Calculated properties

At the r2SCAN+D4 level, PBrF4 [Cmcm] shows a mass density of 2.83 g/cm³ and a ΔE vs. competing phases of 40 meV per atom.

According to DFT-r2SCAN, C15 HfNi₂ has a mass density of 12.15 g/cm³, a ΔE vs. competing phases of 42 meV per atom, an E_coh of 5.68 eV/atom and a N(E_F) of 0.57 per eV per atom.